First-principles data

- trigonal PdNi2InSb(11-20) surface (P3m1), film thickness 6.3 Å: DFT-PBEsol average DOS within approximately ±0.2 eV of the Fermi level 0.688 states/eV per atom
- triclinic Ru3Ir2Cu2Al3 (P-1), neutral antisite Ru on the Ir sublattice (RuIr), 30-atom supercell, elemental reference states: optB88-vdW (remark: doubtful: it includes the strain energy of another functional's geometry) defect formation energy 0.68 eV
- tetragonal Cd2SnGeAs4(100) surface (I-4), film thickness 12.0 Å: DFT (r2SCAN) IP 4.92 eV
- hexagonal HfN (P6_3/mmc), Se-for-N substitution (SeN), 1 of 24 replaced: AM05 average DOS within approximately ±0.4 eV of the Fermi level 0.256 states/eV per atom
- tetragonal RhNiSi2 (P4mm): hybrid DFT (HSE06) average DOS within approximately ±0.4 eV of the Fermi level 0.254 states/eV per atom
- triclinic FeN4(110) surface (P-1), film thickness 7.1 Å: MVS average DOS within approximately ±0.2 eV of the Fermi level 0.366 states/eV per atom, electron spin polarization in an energy window around E_F -40.02 %, max. atomic spin moment m_s 3.440 μB
- tetragonal CdSe(001) surface (P4_2/mnm), film thickness 8.6 Å: DFT (r2SCAN) EA 4.11 eV [observed: CdSe (P63mc): electron affinity 4.95 eV (approximate value)]
- HfSn2S3Se3, Pb substituting for Sn (next to 4 S and 2 Se) in a sheet, 10% Pb: DFT-PBEsol IP 5.96 eV
- rhombohedral Cd5ZnS6 (R3): hybrid DFT (HSE06) calculated widest band gap in the vicinity of the Fermi level 2.335 eV, calculated E_LUMO − E_HOMO 2.335 eV
- Co2Pt5Ni5 (C2/m), neutral N interstitial, 36-atom cell, from the pure elements: optB88-vdW (remark: doubtful: it includes the strain energy of another functional's geometry) defect formation energy 0.92 eV
- CsBeCl3 (C2/m), (110) surface, 20.9 Å film: r2SCAN+D3(BJ) (remark: doubtful: it includes the strain energy of another functional's geometry) surface formation energy 0.19 J m⁻²
- hexagonal Zr4AsN2S (P-6m2), neutral native N interstitial (N_i), 32-atom host supercell: r2SCAN+SOC average DOS within approximately ±0.4 eV of the Fermi level 0.376 states/eV per atom
- tetragonal YPtCuGa2 (P4/nmm), Sc-for-Y substitution (ScY), 1 of 6 replaced: PET-OMAD-S (machine-learned potential) (remark: doubtful: it relaxed to a cell whose proportions differ from the given one's by over 8%) substitution energy 0.57 eV
- Ni2GeO4 (I41/amd), Bi substituting for Ge, 1 in 4: DFT-PBEsol calculated E_LUMO − E_HOMO 0.000 eV
- tetragonal Ra2TeF2 (I4/mmm): DFT-PBEsol isotropic shear modulus μ (Hill approximation) 19.49 GPa, E_VRH 50.30 GPa, elastic tensor component C11 76.32 GPa, elastic tensor component C12 18.96 GPa, elastic tensor component C13 27.56 GPa
- rhombohedral Ni3Si4(11-20) surface (R-3m), film thickness 3.6 Å: hybrid DFT (HSE06) calculated bandgap 0.00 eV
- monoclinic Rb2In2As2O(010) surface (C2/m), film thickness 4.3 Å: DFT (r2SCAN) surface formation energy 0.49 J m⁻²
- two-layer pseudowollastonite (CaSiO3), B-for-Si substitution (BSi) (site 1 of 2), 1 of 6 replaced: DD-r2SCANH calculated E_LUMO − E_HOMO 4.910 eV, total magnetization of the cell 1 μB, max. atomic spin moment m_s 0.448 μB
- tetragonal CoAgCu4(110) surface (P4mm), film thickness 7.3 Å: HISS average DOS within approximately ±0.2 eV of the Fermi level 0.286 states/eV per atom, max. atomic spin moment m_s 2.306 μB
- wurtz-stannite Li2CdGeS4, neutral antisite Li on the Ge sublattice (LiGe), 32-atom host supercell: DFT (r2SCAN) total magnetization of the cell 1 μB, max. atomic spin moment m_s 0.246 μB
- Rh2NiAl4 (R-3m), neutral Ni vacancy, 28-atom cell: r2SCAN+rVV10 average DOS within approximately ±0.4 eV of the Fermi level 0.301 states/eV per atom
- orthorhombic ordered CdS0.25Se0.75 (Amm2): Stillinger-Weber (force field) V/N 26.9 Å^3/atom
- monoclinic Tl2RuCl2Br4(110) surface (C2/m), film thickness 5.7 Å: PBEsol+DMFT calculated bandgap 0.31 eV
- tetragonal Ti3MoC4(100) surface (I4/mmm), film thickness 8.6 Å: hybrid DFT (HSE06) workfunction 4.00 eV
- trigonal NbMoN (P3m1), neutral native Nb interstitial (Nb_i), 27-atom supercell, elemental reference states: MS-PBEl (remark: doubtful: it includes the strain energy of another functional's geometry) defect formation energy 4.57 eV
- trigonal MgCd2STe2 (P3m1): WC electron effective mass 0.10 mₑ
- Rh3CuAl2 (P4/mmm), neutral Rh vacancy (14-fold site), 24-atom cell, from the pure elements: r2SCAN+rVV10 defect formation energy 2.29 eV
- trigonal Co2AlSi2(10-10) surface (P-3m1), film thickness 13.5 Å: hybrid DFT (HSE06) workfunction 4.63 eV
- β-Mn3Al9Si, Zn-for-Al substitution (ZnAl) (13-fold site), 1 of 18 replaced: r2SCAN+rVV10 substitution energy 0.32 eV
- cuprite (Cu2O): PBEsol+U calculated widest band gap in the vicinity of the Fermi level 0.733 eV, calculated E_LUMO − E_HOMO 0.733 eV [observed: band gap 2.2 eV (direct)]
- orthorhombic LaIrPd (Imma): HSE12s average DOS within approximately ±0.4 eV of the Fermi level 0.513 states/eV per atom
- tetragonal Fe3Pt2Ni7 (P-4m2): OFR2 (remark: doubtful: it includes the strain energy of another functional's geometry) formation energy per atom -0.13 eV per atom